| Formula | Space group | Functional | Result |
|---|---|---|---|
| Ag<sub>2</sub>Pt<sub>2</sub>O<sub>7</sub> | No. 227 | r2SCAN | Ag 4d projected DOS at the Fermi level (states/eV per Ag atom) 0.21; Pt 5d projected DOS at the Fermi level (states/eV per Pt atom) 0.37; O 2p projected DOS at the Fermi level (states/eV per O atom) 0.26 |
| Hf<sub>2</sub>Ga<sub>3</sub> | No. 83 | r2SCAN | average Bader volume of Hf 15.8 Å³; average Bader volume of Ga 19.0 Å³ |
| BaScPt2Zn | I-4m2 | r2SCAN | N(E<sub>F</sub>) including spin-orbit coupling 0.54 per eV per atom |
| Zr<sub>2</sub>Rh<sub>3</sub>Sn<sub>2</sub> | No. 160 | r2SCAN | plasma frequency ω<sub>p</sub> 1.69 eV; r.m.s. Fermi speed 2.01 ×10⁵ m/s; ρ·λ 36.3 ×10⁻¹⁶ Ω m²; minimum plasma energy ħω_p 1.63 eV; maximum plasma frequency 1.72 eV; ρ<sub>0λ</sub> along the best axis 35.4 ×10⁻¹⁶ Ω m² |
| CH<sub>3</sub>NH<sub>3</sub>SnCl<sub>3</sub> | No. 6 | r²SCAN+rVV10 | E_above_hull 44 meV per atom; cohesion energy 3.49 eV per atom; density ρ 2.40 g/cm^3; formation energy E<sub>f</sub> calculated with spin–orbit coupling (SOC) -0.665 eV per atom |
| tetragonal potassium azide | - | r2SCAN | V<sub>zz</sub> at the K nucleus 0.40 ×10²¹ V/m²; η<sub>Q</sub>(K) 0.00; magnitude of the K quadrupole coupling constant 0.585 MHz; max. NQR freq. (K) 0.292 MHz |
| BaNiPtIn<sub>2</sub> | No. 129 | r2SCAN | magnitude of the Ni quadrupole coupling constant 6.89 MHz; max. NQR freq. (Ni) 3.44 MHz |
| LaAu<sub>5</sub> | No. 216 | r2SCAN | absorptive part of the interband relative permittivity at 3 eV 11; absorptive part of the interband relative permittivity at 5 eV 6.4 |
| K<sub>2</sub>PuSe<sub>3</sub> | No. 12 | r²SCAN+rVV10 | average Bader charge of K 0.80 e; average Bader charge of Pu 1.85 e; average Bader charge of Se -1.15 e |
| RbAuH<sub>2</sub>F<sub>8</sub> | No. 12 | r²SCAN+rVV10 | ΔH<sub>f</sub> -1.68 eV per atom |
| CaLaCrWO<sub>6</sub> | No. 7 | r²SCAN+U | ΔH<sub>f</sub> -2.88 eV per atom |
| YMg14Al | Amm2 | r2SCAN | perceptual lightness L* 93; CIELAB a* (+ red, − green) 0.00; b* (CIELAB color) 1; CIELAB chroma C* 1 |